Formula, Symmetry, System, Theory, Remark, Result
ordered Mg0.5Zn0.5Ag, Fm-3m, "(001) surface orientation, [110] transport direction, no grain boundaries, purely diffuse surface scattering", r²SCAN + a Boltzmann size-effect model, not checked against measurements; its bulk resistivity comes from a calculation that missed its lab check, 295 K resistivity of a 5 nm-thick film 13.3 μΩ-cm; 295 K resistivity of a 10 nm-thick film 9.31 μΩ-cm; 295 K resistivity of a 20 nm-thick film 7.05 μΩ-cm
V3PN, Cmcm, "(110) top surface, current in that plane and perpendicular to [1-10], single crystal with fully diffuse surfaces", r²SCAN + a Boltzmann size-effect model, not checked against measurements; its bulk resistivity comes from a calculation that missed its lab check; the mean free path is too short for Boltzmann transport to be reliable, 295 K resistivity of a 5 nm-thick film 59.6 μΩ-cm; 295 K resistivity of a 10 nm-thick film 55.4 μΩ-cm; 295 K resistivity of a 20 nm-thick film 53.5 μΩ-cm
CrB-type zirconium monosilicide, -, "(100) surface orientation, [001] transport direction, no grain boundaries, purely diffuse surface scattering", r²SCAN + a Boltzmann size-effect model, not checked against measurements; its bulk resistivity comes from a calculation that missed its lab check, 295 K resistivity of a 5 nm-thick film 33.8 μΩ-cm; 295 K resistivity of a 10 nm-thick film 23.2 μΩ-cm; 295 K resistivity of a 20 nm-thick film 17.2 μΩ-cm
fluorite-type AuGa2, -, "(001) surface orientation, [110] transport direction, no grain boundaries, purely diffuse surface scattering", r²SCAN + a Boltzmann size-effect model, not checked against measurements; its bulk resistivity comes from a calculation that missed its lab check, 295 K resistivity of a 5 nm-thick film 19.7 μΩ-cm; 295 K resistivity of a 10 nm-thick film 15.4 μΩ-cm; 295 K resistivity of a 20 nm-thick film 12.8 μΩ-cm
Ta3B2, P4/mbm, "single-crystalline, (101) top surface, in-plane current with I ⟂ [010], specularity parameter p = 0 at all surfaces", r²SCAN + a Boltzmann size-effect model, not checked against measurements; its bulk resistivity comes from a calculation that missed its lab check, 295 K resistivity of a 5 nm-thick film 26.5 μΩ-cm; 295 K resistivity of a 10 nm-thick film 18.6 μΩ-cm; 295 K resistivity of a 20 nm-thick film 14.3 μΩ-cm
hcp Ca, P63/mmc, "(10-11) top surface, current in that plane and perpendicular to [-12-10], single crystal with fully diffuse surfaces", r²SCAN + a Boltzmann size-effect model, -, 295 K resistivity of a 5 nm-thick film 23.5 μΩ-cm; 295 K resistivity of a 10 nm-thick film 15.9 μΩ-cm; 295 K resistivity of a 20 nm-thick film 11.7 μΩ-cm
A15 Mo3Ge, Pm-3n, "single-crystalline, (111) top surface, in-plane current with I ⟂ [10-1], specularity parameter p = 0 at all surfaces", r²SCAN + a Boltzmann size-effect model, not checked against measurements; its bulk resistivity comes from a calculation that missed its lab check, 295 K resistivity of a 5 nm-thick film 23.4 μΩ-cm; 295 K resistivity of a 10 nm-thick film 19.2 μΩ-cm; 295 K resistivity of a 20 nm-thick film 17.1 μΩ-cm
B27-titanium monoboride, -, "single-crystalline, (001) top surface, in-plane current with I ⟂ [010], specularity parameter p = 0 at all surfaces", r²SCAN + a Boltzmann size-effect model, not checked against measurements; its bulk resistivity comes from a calculation that missed its lab check, 295 K resistivity of a 5 nm-thick film 42.9 μΩ-cm; 295 K resistivity of a 10 nm-thick film 34.3 μΩ-cm; 295 K resistivity of a 20 nm-thick film 29.9 μΩ-cm
LaPd2Si2, I4/mmm, "(110) top surface, current along [1-11], single crystal with fully diffuse surfaces", r²SCAN + a Boltzmann size-effect model, not checked against measurements; its bulk resistivity comes from a calculation that missed its lab check, 295 K resistivity of a 5 nm-thick film 22.6 μΩ-cm; 295 K resistivity of a 10 nm-thick film 18.5 μΩ-cm; 295 K resistivity of a 20 nm-thick film 16.4 μΩ-cm
titanium tin carbide MAX phase, -, "grain-boundary-free, perfectly rough surfaces (p = 0), orientationally averaged", r²SCAN + a Boltzmann size-effect model, not checked against measurements; its bulk resistivity comes from a calculation that missed its lab check, 295 K resistivity of a 5 nm-thick film 32.7 μΩ-cm; 295 K resistivity of a 10 nm-thick film 24.6 μΩ-cm; 295 K resistivity of a 20 nm-thick film 20.4 μΩ-cm; 295 K resistivity of a 50 nm-thick film 17.9 μΩ-cm
D022 niobium trialuminide, -, "single-crystalline D0_22 phase, (001) top surface, I ∥ [100], specularity parameter p = 0 at all surfaces", r²SCAN + a Boltzmann size-effect model, not checked against measurements; its bulk resistivity comes from a calculation that missed its lab check, 295 K resistivity of a 5 nm-thick film 70.2 μΩ-cm; 295 K resistivity of a 10 nm-thick film 49.8 μΩ-cm; 295 K resistivity of a 20 nm-thick film 38.4 μΩ-cm
AuCu3-type YIn3, -, "single-crystalline, (111) top surface, in-plane current with I ⟂ [10-1], specularity parameter p = 0 at all surfaces", r²SCAN + a Boltzmann size-effect model, not checked against measurements; its bulk resistivity comes from a calculation that missed its lab check, 295 K resistivity of a 5 nm-thick film 22.5 μΩ-cm; 295 K resistivity of a 10 nm-thick film 18.2 μΩ-cm; 295 K resistivity of a 20 nm-thick film 15.7 μΩ-cm